First-principles data

Within optB88-vdW//rev-vdW-DF2, CH3CH(CH3)OH* dissociation to CH3CH(CH3)O* and H* on the Ir(111) surface with 1.9 preadsorbed EtCp ligands per nm² (1.61 nm² of surface per periodic cell) (remark: the same calculation in rev-vdW-DF2 missed its lab check on clean surfaces' barriers) is found to have an activation barrier from the adsorbed reactant of 0.56 eV.
the bond-breaking step HCOOH* → CHOH* + oxygen adatom on rhodium (111) with a preadsorbed PF3 density of 3.0 nm⁻² (1.01 nm² of surface per periodic cell) was studied in RPBE//rev-vdW-DF2 (remark: the barrier may be too high, as the path starts above the reactants' lowest state), where its activation barrier from the adsorbed reactant equals 1.29 eV.